Simulation summary

* amorphous phase of InGaZnO4 (3 K/ps quench), Zn atom (bonded to 5 O; 3.22 Å from the defect) at an O vacancy (charge +2; the missing O was bonded to 1 In, 1 Ga and 1 Zn; nearest metals Ga at 2.2 Å, In at 2.3 Å, Zn at 2.3 Å, Zn at 2.7 Å and Zn at 3.2 Å): r²SCAN (remark: not checked against measurements; a learned potential made the glass; without the cell's charged background, about 0.2 eV higher per unit of positive charge; with the core hole its sign may differ) initial-state Zn 1s core-level shift (CLS) from the mean Zn binding energy in the defect-free film -0.18 eV, initial-state Zn 1s core-level shift (CLS) from the same atom's binding energy in the pristine structure -0.41 eV